DFT (r2SCAN) gives PtRhCa₄ (C2/c) an average Bader volume of Ca of 17.5 Å^3, an average Bader volume of Rh of 39.6 Å^3 and an average Bader volume of Pt of 51.6 Å^3.

DFT (r2SCAN) gives Pd₅BaSi₂ (Immm) an imaginary dielectric function ε2 (interband only) at 3 eV of 10 and an imaginary dielectric function ε2 (interband only) at 5 eV of 4.6.